* H interstitial in amorphous In-Mg-O (In:Mg = 5:1), q = -1, H–In = 1.91 and 1.95 Å, nearest O at 2.51 Å from H: DFT-r2SCAN (remark: a learned potential made the glass; this method's wavenumbers just missed their lab check) highest harmonic wavenumber of H 1437 cm-1, Bader charge of H -0.47 e
* hexagonal cobalt (space group P6_3/mmc, hexagonal), tensile loading in the [10-10] direction, uniaxial stress state: DFT-PBEsol (remark: past the first instability in PBEsol) volume change (at 12.5% tensile strain) 6.1 %, volume change (at 15% tensile strain) 7.4 %, volume change (at 17.5% tensile strain) 8.5 %, volume change (at 20% tensile strain) 9.8 %, volume change (at 22.5% tensile strain) 10.9 %, volume change (at 25% tensile strain) 11.9 %
* single Al atom adsorbed on the Au(111) surface at a biaxial tensile strain of 1.5%: r²SCAN+rVV10 (remark: this method missed its lab check on metal adatoms; the adatom is metastable, as it's lower once it enters or rearranges the surface) adsorption energy from the free atom (negative if bound) -3.691 eV
* In-Ga-Zn oxide (amorphous, 1:1:2 metal atomic ratio), O atom (neighbours Zn at 1.82 Å (which has 4 O), Zn at 1.91 Å (4 O), In at 2.14 Å (6 O)), melt-quench model no. 8, without defects, 1 eV smearing, energy calibration from the experimental ZnO peak position: r²SCAN with a full core hole (remark: such values missed their lab check; a learned potential made the glass) peak energy of the O K-edge absorption (5th of 6 peaks) 544.4 eV, peak energy of the O K-edge absorption (6th of 6 peaks) 547.2 eV
* Au diffusion along the Σ11 (113)[1-10] symmetric tilt grain boundary in fcc Rh: RPBE (remark: the same calculation in r2SCAN missed its lab check) activation energy including any defect formation (along [1-10]) 2.29 eV, activation energy including any defect formation (along [33-2]) 3.02 eV, activation energy in the easiest direction minus the bulk's -0.91 eV, activation energy in the easiest direction minus the bulk's, plus the segregation energy -1.21 eV
* adsorbate-free Ni(111) surface, ordered monolayer of the thiol C12H10S (R-SH → RS* + ½ H2, R = biphenyl-4-yl): rev-vdW-DF2 (remark: not checked against measurements; a small difference, which magnifies errors) reaction energy per added molecule (on going from 3.21 to 3.85 per nm², negative if favourable) -1.9 eV, reaction energy per added molecule (on going from 3.85 to 4.81 per nm², negative if favourable) -2.0 eV
* thermal ALD of NiAl on Al-terminated NiAl(100) from Ni(tmeda)Cl2, then Al(CH3)3, then H2, doses: 10 Pa for 2 s then 100 Pa for 10 s then 100 Pa for 10 s, with 5 s purges, tmeda: tetramethylethylenediamine: a mean-field microkinetic model on RPBE//rev-vdW-DF2 (worse than guessing on published processes) (remark: this model missed its lab check; growth from the precursor alone may be false; the precursor already loosens a ligand as it lands; the model has no sink for the precursor's carbon, so any that stays limits growth; the precursor may be bound too weakly, as this method favours another spin; saturation is unsure, as dense layers rebuild the surface; no growth of NiAl, with solid C favoured; that may be false, as this functional puts deposition too far uphill; not yet steady) net Al growth per cycle (200 °C) 0.023 atoms/nm², net Ni growth per cycle (200 °C) 0.020 atoms/nm²
* gas-phase dissociative ionization e⁻ + MnCp(CO)2(CNMe) → MnCp(CO)(CNMe)⁺ + CO + 2 e⁻, CNMe: methyl isocyanide: B2GP-PLYP-D3(BJ)//ωB97X-D3(BJ) (remark: this method's mean absolute error is over its lab check's limit; a ground state's spin is unsure) thermochemical threshold energy at 0 K 9.07 eV
* amorphous indium zinc oxide with an atomic In:Zn ratio of 2:1, In atom (bonded to 6 O; 2.74 Å from the defect) at an O vacancy holding two H (charge +2; as one H on metal and a hydroxyl; the missing O was bonded to 2 In and 2 Zn; nearest metals Zn at 2.2 Å, In at 2.2 Å, Zn at 2.3 Å, In at 2.6 Å and In at 2.9 Å): DFT-r2SCAN (remark: such values missed their lab check, which had only other elements; a learned potential made the glass; includes a lasting rearrangement of the glass; the sign means little, as η is near 1) quadrupole coupling C_Q of ¹¹⁵In -203 MHz, field-gradient asymmetry η 0.94
* Pd at the Σ9 (111)/(-1-15)[1-10] asymmetric tilt grain boundary in fcc Cu, one solute atom per 1.00 nm²: DFT-r2SCAN (remark: only its sign was checked against measurements) Rice-Wang change in the work of separation per solute atom (negative if embrittling) (solute at its most stable site on either fracture surface) 0.01 eV, change in the work of separation per area (solute at its most stable site on either fracture surface) 0.00 J/m²
* N vacancy with added H near the Si3N4/Si(001) interface, a-Si3N4 side of interface 1, d = 2.1 Å: DFT-r2SCAN (remark: one site in one model; one charge is only metastable; the glass itself may hold the carrier; the passivant doesn't stay bonded at the defect; includes a wider rearrangement of the stack; the defect moves or rebonds away from this site; the same calculation in HSE06 missed its lab check) transition level above valence band of Si (+2/0) -0.96 eV
* cubic yttria (space group Ia-3, cubic), nitrogen replacing oxygen paired with interstitial hydrogen, charge +1, spin 1/2, about C1 symmetry, nucleus: N with 1 H at 1.04 Å and 4 Y at 2.40 to 2.60 Å, part of the defect and with the most spin: PBEsol on HSE06 geometries (remark: this charge is never the stable one) isotropic ¹⁴N hyperfine coupling a 13.9 MHz, axial ¹⁴N hyperfine coupling b (A∥ = a + 2b) 28.6 MHz, net spin on the atom (in its Voronoi cell) 0.581 electrons
* N2H4 adsorbed on the Mo(321) surface with 2.4 preadsorbed Cp ligands per nm², cell cross-section 1.67 nm^2: rev-vdW-DF2 (remark: this method missed its lab check on clean surfaces; the layer has a lower arrangement that the search missed; the clean surface's cell may differ in width) change in adsorption energy from the clean surface (positive if weaker) 0.38 eV
* CuAu-I ordered GaInAs2, zinc replacing gallium paired with interstitial hydrogen, alternating In and Ga (001) planes (real alloy largely random), charge state 0: DFT-r2SCAN (remark: such values missed their lab check; one k-point can split like atoms by about 0.3 eV) initial-state As 3d binding-energy shift from the perfect crystal (one atom 2.5 Å from the defect's centre) 0.32 eV, initial-state As 3d binding-energy shift from the perfect crystal (mean over 2 atoms 2.6 Å from the defect's centre) -0.17 eV, initial-state As 3d binding-energy shift from the perfect crystal (one atom 2.9 Å from the defect's centre) -0.22 eV, initial-state As 3d binding-energy shift from the perfect crystal (mean over 2 atoms 4.6 Å from the defect's centre) 0.03 eV, initial-state As 3d binding-energy shift from the perfect crystal (one atom 4.9 Å from the defect's centre) 0.05 eV
* amorphous indium gallium oxide with an atomic In:Ga ratio of 2:1, Ga atom (bonded to 4 O; to 5 O without the defect; 2.12 Å from the defect) at an O vacancy (charge +2; the missing O was bonded to 1 In and 2 Ga; nearest metals Ga at 2.1 Å, In at 2.2 Å, Ga at 2.6 Å, Ga at 2.8 Å and In at 3.6 Å): DFT-r2SCAN (remark: such values missed their lab check; a learned potential made the glass; includes a lasting rearrangement of the glass) quadrupole coupling C_Q of ⁷¹Ga 36.5 MHz, field-gradient asymmetry η 0.42
* Hf atom inserted into amorphous Ta40W35Si25, geometry-optimized from the largest cavities, site average: DFT-r2SCAN (remark: a learned potential made the glass) Bader charge of Hf (at rest) 1.06 e, Bader volume of Hf (at rest) 14.1 Å³, magnetic moment of Hf (at rest) 0 μB, distance from Hf to its nearest atom (at rest) 2.54 Å
* interstitial hydrogen near the Al2O3/Ge(001) heterointerface, 0.9 Å into the amorphous Al2O3 from interface 1, the upper (001) face of Ge against Al2O3, bonded to 1 O at charge +1, bonded to 1 O at charge -1: DFT-HSE06 (remark: one site in one model; includes a wider rearrangement of the stack; the H stays a proton, with its electrons on the stack's own atoms; this method missed its lab check; includes rebonding) mass-weighted displacement ΔQ between the charge states (+1/-1) 13.6 amu^½ Å
* NH2NH adsorbed on Ru(10-15) precovered with 1.8 (EtCp) per nm², 1.69 nm² cell: r²SCAN+rVV10//rev-vdW-DF2 (remark: the same calculation in rev-vdW-DF2 missed its lab check on clean surfaces) formation energy (against NH3(g) and H2(g)) 0.17 eV
* atomic N adsorbed on bare tetragonal SrTiO3(001), TiO2-ended, surface coverage 0.83 /nm²: RPBE-D3//r²SCAN+rVV10 (remark: not checked against measurements; the real surface's reconstruction is left out; a bond of the surface opens) adsorption energy (negative if bound) -2.64 eV, adsorption energy (against half a free N2 molecule) 2.41 eV
* gas-phase reaction Ag(hfac)(CNMe) → Ag(hfac) + CNMe, CNMe: methyl isocyanide, hfac: hexafluoroacetylacetonato: ωB97M-V//PBE0-D3(BJ) (remark: not checked against measurements) Gibbs energy of reaction at 700 K and 1 bar 31 kJ/mol
* isolated Rh adatom on Cl-covered Si(111) (Cl bound 1:1 to the top-layer Si atoms): DFT-PBEsol (remark: the same calculation in r2SCAN+rVV10 missed its lab check on metal adatoms; the adatom is metastable, as it's lower once it enters or rearranges the surface; it lies within the top layers, so is no ordinary adatom) adsorption energy from the free atom (negative if bound) -5.911 eV
* GaN(10-10), with one NH2 on each top Ga and one H on each top N, band of the Ga-N stretch of NH bonded to Ga and Si (mixed with the Si-N stretch of NH bonded to Ga and Si; one mode per cell) at the reacting site after the step N-H* + SiMe3(NMe2) → N-SiMe3* + HNMe2, 1.0 nm² cell: rev-vdW-DF2 (remark: not checked against measurements; the product may have lower forms) infrared intensity (per cell, field normal to the surface) 1.0 km/mol
* tetragonal gallium aluminum antimonide GaAlSb2 (space group P-4m2, tetragonal), barium replacing gallium, ordered phase of the alloy: r²SCAN+rVV10 unpaired electrons (charge 0) 1, unpaired electrons (charge -1) 0.0, local moment on the Ba atom (charge 0, in its PAW sphere) 0.02 μB
* hydroxylated α-Al2O3(0001) slab bearing 15.3 bridging OH per square nanometer of surface, band of the O-H stretch of weakly hydrogen-bonded OH bonded to two Al (the lower in wavenumber of 2 such; 2 modes per cell) at the reacting site after the step Ru(chd)(CO)3 → Ru(chd)(CO)2* + CO (chd = 1,3-cyclohexadiene), slab model with a cell area of 1.4 nm²: r²SCAN+rVV10 (remark: such values missed their lab check in r2SCAN+rVV10; the product may have lower forms; rough for a hydrogen-bonded group) anharmonic wavenumber (Morse estimate) 3555 cm-1